Calculated properties

Within r2SCAN+U+rVV10, Ba₂VI₆ [P2₁/c, no. 14] is found to have a V/N of 39.3 Å³ per atom.
Within r2SCAN+rVV10, Sr₁₀Sb₂Te₇ [Cmcm, no. 63] is found to have a bulk modulus B0 of 33 GPa.
scheelite-type barium tungsten oxide [I4₁/a, no. 88] was studied in r2SCAN+rVV10, where its E_f equals -2.90 eV/atom. Experimentally, BaWO4 (I41/a) has a formation enthalpy of -1703 kJ/mol (298 K).
ordered Sc₀.₂₅Al₀.₇₅N [Amm2, no. 38] was studied in HSE, where its theoretical minimum direct energy gap equals 4.38 eV, its theoretical density equals 3.32 g/cm3 and its E_hull (compound itself excluded from the hull) equals 203 meV atom⁻¹.
Zr₄Rh₂B₁₁ [R3̄m, no. 166] was studied in r²SCAN, where its V/N equals 10.0 Å³ per atom.
Cu₂NiSi [P4/nmm, no. 129] was studied in r²SCAN, where its V/N equals 11.2 Å³ per atom.
The H interstitial (Hᵢ) in WAsPSe₂ [P3m1, no. 156] was studied in the study of a defect (r2SCAN+rVV10, against HSE06's band edges), where its ΔEf of the defect at midgap under optimal growth conditions for its formation equals 1.67 eV.
a Be₈Ge₈BiP₁₅(110) slab [P1, no. 1] was studied in r²SCAN (remark: may be polar), where its γ_surf equals 1.10 J/m2.
Within r²SCAN, ordered K₀.₇₅Na₀.₂₅LaO₂ [R3m, no. 160] is found to have an E_f of -2.86 eV/atom.
Within r²SCAN, the (301) facet of anhydrous magnesium sulfate (MgSO₄) [I4̄, no. 82] (remark: perhaps lowered by a distortion) is found to have a γ_surf of 0.54 J/m2.
Sr2Pd2Sb [Immm] was studied in r²SCAN, where its E_f equals -0.88 eV/atom.
Na₂ZnH₂Te [Pmmn, no. 59] was studied in an optimally tuned hybrid with spin-orbit coupling, where its theoretical electronic band gap equals 3.93 eV.
Within r2SCAN+rVV10, BeSi3B21As3 [Cm] is found to have a total magnetic moment per atom of 0.00 μB per atom.
Within r²SCAN, Mg₂BeAsBrCl₂ [P3̄m1, no. 164] is found to have an E_f of -1.44 eV/atom.
a TiTe₄(210) slab [P4/mcc, no. 124] was studied in r2SCAN+rVV10, where its γ_surf equals 0.38 J/m2.
a Hf₃Ta₂C₅(101̄10) slab [R3̄m, no. 166] was studied in r²SCAN (remark: on (1 0 −1 10), N next to Hf, H to C and Hf), where its r²SCAN barrier height ΔE‡ for dissociating adsorbed NH₃ equals 0.94 eV and its transition-state energy ETS for dissociative adsorption of NH₃ (r²SCAN) equals -0.05 eV.